DFT results

Calculations on hexagonal YPd₃ [P6₃/mmc, No. 194] with DFT-r2SCAN yield a resistivity–mean free path product along the worst axis of 26.2 ×10⁻¹⁶ Ω m².
Calculations on Mg4PdGa3 [P4/mmm] with DFT-r2SCAN yield a resistivity–mean free path product along the worst axis of 10.3 ×10⁻¹⁶ Ω m².
With DFT-r2SCAN, we obtain for orthorhombic SrAgAl [Pnma, No. 62] a resistivity–mean free path product along the worst axis of 38.2 ×10⁻¹⁶ Ω m².
With DFT-r2SCAN, we obtain for tetragonal CoNiAl₂ [P4/mmm, No. 123] a resistivity–mean free path product along the worst axis of 11.3 ×10⁻¹⁶ Ω m² and a current spin polarization of 53 %.
Calculations on orthorhombic Sr₂ZnSbS₅ [Cmc2₁, No. 36] with DFT-r2SCAN yield a resistivity–mean free path product along the worst axis of 51.8 ×10⁻¹⁶ Ω m².
With DFT-r2SCAN, we obtain for trigonal Mg₆Rh₂Au [P3̄m1, No. 164] a resistivity–mean free path product along the worst axis of 13.0 ×10⁻¹⁶ Ω m².
With DFT-r2SCAN, we obtain for orthorhombic Zr₄GeP₂ [Cmcm, No. 63] a resistivity–mean free path product along the worst axis of 51.1 ×10⁻¹⁶ Ω m².
With DFT-r2SCAN, we obtain for monoclinic La₆CO₂N₃ [C2/m, No. 12] a resistivity–mean free path product along the worst axis of 36.7 ×10⁻¹⁶ Ω m².
With DFT-r2SCAN, we obtain for orthorhombic Zr₂Pt₅Si₃ [Cmc2₁, No. 36] a resistivity–mean free path product along the worst axis of 45.4 ×10⁻¹⁶ Ω m².
With DFT-r2SCAN, we obtain for rhombohedral Y₈P₃NS₃ [R3̄m, No. 166] a resistivity–mean free path product along the worst axis of 24.4 ×10⁻¹⁶ Ω m².
Calculations on triclinic Ta₄Rh₅Ir [P1̄, No. 2] with DFT-r2SCAN yield a resistivity–mean free path product along the worst axis of 19.1 ×10⁻¹⁶ Ω m².
With DFT-r2SCAN, we obtain for tetragonal VRu₂Pt [P4/mmm, No. 123] a resistivity–mean free path product along the worst axis of 9.06 ×10⁻¹⁶ Ω m².